| Formula | Space group | System | Method | Remark | Result |
|---|---|---|---|---|---|
| monoclinic HfO<sub>2</sub> | P2<sub>1</sub>/c, #14 | H–Ti defect pair (H<sub>i</sub>–Ti<sub>Hf</sub>), charge 0, C1 symmetry, local vibrational mode: the highest of 3, mainly a stretch of O-H | r2SCAN meta-GGA | rough, as the stretch pulls hard on its neighbours | Δω<sub>harm</sub> (H→D at the defect) -908.9 cm-1; ratio of harmonic wavenumbers before and after replacing the H atom in the defect with deuterium 1.374; change in harmonic vibrational frequency on ¹⁸O labelling of one ¹⁶O lying 0.98 Å from the H of the defect -10.8 cm-1 |
| AlN | - | N–Sc defect pair (N<sub>i</sub>–Sc<sub>Al</sub>), charge -3, Cs symmetry, local vibrational mode: the highest of 3, mostly of atoms other than the defect's N | r2SCAN meta-GGA | - | ν<sub>harm</sub>(¹⁵N) − ν<sub>harm</sub>(¹⁴N) for isotopic substitution of the defect N -3.4 cm-1; harmonic isotopic shift on substituting ¹⁵N for ¹⁴N at a site 2.28 Å from the defect's N -27.4 cm-1 |
| GaN | - | N–Sc defect pair (N<sub>i</sub>–Sc<sub>Ga</sub>), charge -1, C1 symmetry, local vibrational mode: the 3rd highest of 5 | r2SCAN meta-GGA | the structure may be metastable in r2SCAN; may lie within the host's longitudinal optical band | ν<sub>harm</sub>(¹⁵N) − ν<sub>harm</sub>(¹⁴N) for isotopic substitution of the defect N -3.8 cm-1; harmonic isotopic shift on substituting ¹⁵N for ¹⁴N at a site 1.45 Å from the defect's N -12.7 cm-1 |
| 4H-SiC | - | vanadium substituting for Si paired with Mg substituting for Si, 4H polytype, charge -1, Cs symmetry, local vibrational mode: the 4th highest of 5, mostly of atoms other than the defect's Mg, in a phonon gap | r2SCAN meta-GGA | its lab check passed, but had no case like this; the structure may be metastable in r2SCAN | change in harmonic vibrational wavenumber when magnesium-26 replaces magnesium-24 in the defect center -1.2 cm-1; ¹²C→¹³C isotope shift of the harmonic frequency for one C atom 2.10 Å from the defect's Mg -15.7 cm-1 |